Computed values

crystal & case & theory & remark & Zr 3d5/2 BE (vs. E$_{vac}$ of the adsorbate-free surface, one-point calibration to experiment) [eV] \\
\hline
hydroxylated monoclinic ZrO$_2$($\bar{1}$11) surface (4.5 bridging OH/nm²) & surface Zr atom (bonded to 6 O, and to S of the adsorbate; 1.2 Å below the adsorbate-free surface's top heavy atom) beside reacted MeSH (split into CH3S (on Zr) and H (on O)), areal coverage of 0.75 per square nanometer & HSE06 ΔSCF on r2SCAN+rVV10 geometries & its lab check passed, but had no case like this; its calibration, in a metal, may not carry over; other products may be lower; less sure for a transition metal in a compound & 186.06 \\